First-principles data

Task: estimate the r2SCAN meta-GGA result for vacancy-ordered double perovskite rubidium hexabromotellurate in Fm-3m (cell parameters taken from Cs2TeBr6).
Answer: direction-averaged hole mass m_h (harmonic mean) 1.789 mₑ

Q: What does r2SCAN meta-GGA give for In2Te in Cmcm?
A: The DOS within ~0.2 eV of E_F is 0.351 states/eV per atom.

Q: What does r2SCAN meta-GGA give for Pb3S2Se in P4/mmm?
A: The enthalpy of formation is -0.68 eV per atom.

Q: What does PET-OMat-S (machine-learned potential) give for RbNaMgCl4 in I4mm?
A: The enthalpy of formation is -1.98 eV per atom.

Task: estimate the r2SCAN+SOC result for MgYZn2Al in I-4m2 (cell parameters taken from MgYZn2In).
Answer: theoretical E_g 0.00 eV

Task: estimate the HISS result for ordered Hg0.4Zn0.6S0.2Se0.8 in R3m.
Answer: theoretical E_g^dir 1.284 eV

Task: estimate the rev-vdW-DF2 result for Nb6VAl in Pm-3.
Answer: DOS within ~0.2 eV of E_F 1.064 states/eV per atom

Q: What does evGW0@r2SCAN give for ordered Mg0.25Hg0.75S in P-43m?
A: The theoretical E_g^dir is 1.182 eV.